1. LiCuSi (space group Cmcm): DFT (r2SCAN) formation energy -0.2 eV per atom
2. Zr6FeZn2 (space group P-62m): DFT-PBE formation energy -0.2 eV per atom
3. CsRbO (space group P2/m): hybrid DFT (HSE06) calculated least direct gap 1.74 eV
4. LaY2GaO6 (space group Cmc21): DFT (r2SCAN) formation energy -3.4 eV per atom